DFT results

Fe8Zn in I4/mmm, (100) surface, 8.4 Å film; PBEsol+DMFT; largest lasting moment of a d shell in the paramagnet: 2.674 μB; largest instantaneous moment of a d shell: 2.850 μB
Na2MnSnO4 in P2/m; PBEsol+DMFT; largest lasting moment of a d shell in the paramagnet: 4.841 μB; largest instantaneous moment of a d shell: 4.857 μB